DFT results

Crystal  Space group  Method  Hyperbolic bandwidth [eV]  Mean ε2 over 800–2500 nm (interband only, no Drude term)
Hf2RhCu  P4/mmm  DFT-r2SCAN  0.00  33